DFT results

[RPBE ΔSCF on r²SCAN+rVV10 geometries] clean Rh(111), surface Rh atom (bonded to 9 Rh, and to Si of the adsorbate; 0.1 Å above the adsorbate-free surface's top heavy atom) beside reacted SiMeCl3 (split into CH3Cl2Si (on Rh) and Cl (on Rh)), coverage 1.01 per nm² (remark: its lab check passed, but had no case like this; other products may be lower): Rh 3d5/2 core-electron binding energy (CEBE) from EF on a scale anchored to one measured line = 307.16 eV, Rh 3d5/2 relative binding energy (substrate line set to zero) = -0.06 eV